crystal; method; remark; reaction energy at infinite separation of the adsorbed species [eV]
elementary step Ta(CH3OH)(CH3O)N(ad) → Ta(CH3O)N(ad) + CH3OH(ad) on ε-TaN(10-11) terminated by N atoms; RPBE//rev-vdW-DF2; this method puts whole depositions too far uphill; -0.43